First-principles data

bare Cu(111), reaction Hf(NMe2)4 → C8H23HfN4* + H* (by C-H scission; Hf(NMe2)4 = tetrakis(dimethylamido)hafnium) at a full inhibitor layer of pyridine (bound by pyridine → C5H4N* + ½ H2; 4.7 per nm²), 1.48 nm² cell, gas at 10 Pa by transition-state theory on optB88-vdW//r²SCAN+rVV10 (remark: not checked against measurements; a product has no bond to the surface, and might desorb; the inhibitors move aside, over an unknown barrier; with estimated vibrations) => log10 of the rate constant of the reverse reaction in s⁻¹ at 250 °C 7.3
amorphous Al$_{2}$O$_{3}$ with 7.2×10¹⁴ OH/cm², reaction O-H* + MoOCl4 → O-MoOCl3* + HCl at a full inhibitor layer of bis(dimethylamino)dimethylsilane (bound by SiMe2(NMe2)2 + H* → SiC4H12N* + C2H7N; 1.8 per nm²), less one molecule per cell,, 1.11 nm² surface unit cell, gas-phase pressure of 10 Pa by transition-state theory on r²SCAN+rVV10 (remark: not checked against measurements; one patch of a glass that a learned potential made; other bonds change too; the slab has a lower form; with estimated vibrations) => log10 of the rate constant of the reverse reaction in s⁻¹ at 400 °C 5.9, Arrhenius activation energy for desorption of the gaseous product at 400 °C 0.39 eV, lg(A/s⁻¹), desorption of the gaseous product, T = 400 °C 14.2, log10 of the first-order rate constant for desorption of the gaseous product in s⁻¹ at 400 °C 11.3
amorphous HfO$_{2}$ with 6.7×10¹⁴ OH/cm², reaction O-H* + Hf(OtBu)4 → O-Hf(OtBu)3* + tBuOH (Hf(OtBu)4 = tetrakis(tert-butoxo)hafnium) at a full inhibitor layer of aniline (bound by aniline + OH* → C6H6N* + H2O; 4.2 per nm²), less one molecule per cell,, 1.19 nm² surface unit cell, gas-phase pressure of 10 Pa by transition-state theory on r²SCAN+rVV10 (remark: not checked against measurements; a surface atom is drawn up, over an unknown barrier; an unconfirmed saddle; one patch of a glass that a learned potential made; with estimated vibrations) => log10 of the rate constant of the reverse reaction in s⁻¹ at 250 °C 12.6, log10 of the reaction probability at 250 °C -14.3
clean (100) surface of TiN, reaction MoOF4 → MoOF3* + F* at a full inhibitor layer of butanethiol (bound by BuSH → C4H9S* + ½ H2; 5.6 per nm²), 1.78 nm² surface unit cell, gas-phase pressure of 10 Pa by transition-state theory on rev-vdW-DF2//r²SCAN+rVV10 (remark: not checked against measurements; from a constrained structure, not a true saddle; other bonds change too; the inhibitors move aside, over an unknown barrier; the reference layer relaxed to a lower form; the top may be a constrained point on the way into the layer; with estimated vibrations) => log10 of the rate constant of the reverse reaction in s⁻¹ at 400 °C -0.4, log10 of the reaction probability at 400 °C -12.2
bare Mo(110), reaction SiMe(NMe2)3 → SiMe(NMe2)2* + NMe2* (SiMe(NMe2)3 = tris(dimethylamino)(methyl)silane), 1.12 nm² cell, gas at 10 Pa by transition-state theory on rev-vdW-DF2//r²SCAN+rVV10 (remark: this method missed its lab check on sticking probabilities; the saddle may be that of another motion) => log10 of the rate constant of the reverse reaction in s⁻¹ at 250 °C -4.2, log10 of the reaction probability at 250 °C 0.0
a-Si$_{3}$N$_{4}$ slab terminated by NH$_{2}$ (4.3 nm⁻²) and NH (4.3 nm⁻²), reaction N-H* + MoO2Cl2 → N-MoO2Cl* + HCl at a full inhibitor layer of 1,2,4-triazole (bound by triazole + NH2* → C2H2N3* + NH3; 3.4 per nm²), 1.16 nm² surface unit cell, gas-phase pressure of 10 Pa by transition-state theory on optB88-vdW//r²SCAN+rVV10 (remark: not checked against measurements; its edge-sharing tetrahedra may be unusually reactive; one patch of a glass that a learned potential made; other bonds change too; the slab has a lower form; with estimated vibrations) => log10 of the rate constant of the reverse reaction in s⁻¹ at 400 °C 8.6, Arrhenius activation energy for desorption of the gaseous product at 400 °C 0.75 eV, log10 of the first-order rate constant for desorption of the gaseous product in s⁻¹ at 400 °C 9.9
amorphous SiO$_{2}$ with 4.1×10¹⁴ OH/cm², reaction O-H* + TiBr4 → O-TiBr3* + HBr, 1.45 nm² surface unit cell, gas-phase pressure of 10 Pa by transition-state theory on HSE06-D3(BJ)//r²SCAN+rVV10 (remark: r2SCAN+rVV10 missed its lab check on sticking probabilities; a higher saddle may lie on the way; a lower path may exist; one patch of a glass that a learned potential made; the slab has a lower form) => log10 of the rate constant of the reverse reaction in s⁻¹ at 250 °C 9.6, log10 of the reaction probability at 250 °C -1.8
Ru(0001) (clean surface), reaction [CH2O3S]H* + RuO4 → [CH2O3S]ORuO2(OH)* at a full inhibitor layer of methanesulfonic acid (bound by MeSO3H → CH3SO3* + ½ H2; 5.7 per nm²), 1.57 nm² surface unit cell, gas-phase pressure of 10 Pa by transition-state theory on optB88-vdW//r²SCAN+rVV10 (remark: not checked against measurements; each molecule is taken to wait as the bound ion; with estimated vibrations) => log10 of the rate constant of the reverse reaction in s⁻¹ at 250 °C -1.9, log10 of the reaction probability at 250 °C -3.0
amorphous MoO$_{3}$, OH coverage 4.1 nm⁻² (native MoOx model), reaction Ru(dmbd)(CO)3 → Ru(dmbd)(CO)2* + CO (Ru(dmbd)(CO)3 = tricarbonyl(2,3-dimethylbutadiene)ruthenium), 1.46 nm² surface unit cell, gas-phase pressure of 10 Pa by transition-state theory on HSE06-D3(BJ)//r²SCAN+rVV10 (remark: r2SCAN+rVV10 missed its lab check on sticking probabilities; an approximate top, which may be no true saddle; its electronic state is in doubt; one patch of a glass that a learned potential made) => log10 of the rate constant of the reverse reaction in s⁻¹ at 250 °C 9.9, log10 of the reaction probability at 250 °C -8.9
W(110) (clean surface), reaction HfCl4 → HfCl3* + Cl* at a full inhibitor layer of isopropanol (bound by iPrOH → C3H7O* + ½ H2; 4.0 per nm²), less one molecule per cell,, 1.48 nm² surface unit cell, gas-phase pressure of 10 Pa by transition-state theory on rev-vdW-DF2//r²SCAN+rVV10 (remark: not checked against measurements; an unconfirmed saddle; with estimated vibrations) => log10 of the rate constant of the reverse reaction in s⁻¹ at 250 °C 12.2, log10 of the reaction probability at 250 °C 0.0
pristine C54-TiSi$_{2}$(001), reaction HfCl4 → HfCl3* + Cl* at a full inhibitor layer of ethanol (bound by EtOH → C2H5O* + H*; 5.1 per nm²), less one molecule per cell,, 1.57 nm² surface unit cell, gas-phase pressure of 10 Pa by transition-state theory on optB88-vdW//r²SCAN+rVV10 (remark: not checked against measurements; from a constrained structure, not a true saddle; the inhibitors move aside, over an unknown barrier; the slab has a lower form; with estimated vibrations) => log10 of the rate constant of the reverse reaction in s⁻¹ at 250 °C 11.6, log10(forward TOF / s⁻¹) at 250 °C, without the back reaction 4.1
Co(0001) (clean surface), reaction Hf(NO3)4 → HfN4O12* (with its ring open), 0.84 nm² surface unit cell, gas-phase pressure of 10 Pa by transition-state theory on optB88-vdW//r²SCAN+rVV10 (remark: r2SCAN+rVV10 missed its lab check on sticking probabilities; a lower path may exist; a lower, reacted state exists) => log10 of the rate constant of the reverse reaction in s⁻¹ at 250 °C -6.3, log10 of the reaction probability at 250 °C 0.0
4H-SiC(0001), with one OH on each top Si atom, reaction O-H* + RuO4 → O-RuO3(OH)*, 0.98 nm² cell, gas at 10 Pa by transition-state theory on HSE06-D3(BJ)//r²SCAN+rVV10 (remark: r2SCAN+rVV10 missed its lab check on sticking probabilities; a higher saddle may lie on the way; on the hexagonally stacked one of this polytype's two terraces; the path was followed in a higher electronic state) => log10 of the rate constant of the reverse reaction in s⁻¹ at 250 °C 12.0
bare Pt(111), reaction Hf(NMe2)4 → C8H23HfN4* + H* (by C-H scission; Hf(NMe2)4 = tetrakis(dimethylamido)hafnium) at a full inhibitor layer of 3-hexyne (bound by hexyne → C6H9* + ½ H2; 3.0 per nm²), 1.67 nm² cell, gas at 10 Pa by transition-state theory on optB88-vdW//r²SCAN+rVV10 (remark: not checked against measurements; a product has no bond to the surface, and might desorb; with estimated vibrations) => log10 of the rate constant of the reverse reaction in s⁻¹ at 250 °C 9.2
AlN(0001) surface terminated by NH$_{2}$ on three quarters of the top Al and by NH$_{3}$ on the remaining quarter, reaction N-H* + HfCpCl3 → N-Hf(C5H5)Cl2* + HCl (HfCpCl3 = trichloro(cyclopentadienyl)hafnium), 1.00 nm² surface unit cell, gas-phase pressure of 10 Pa by transition-state theory on HSE06-D3(BJ)//r²SCAN+rVV10 (remark: r2SCAN+rVV10 missed its lab check on sticking probabilities; the adsorbed by-product has given its proton to another atom; the polar slab has an unscreened field) => log10 of the rate constant of the reverse reaction in s⁻¹ at 250 °C 8.7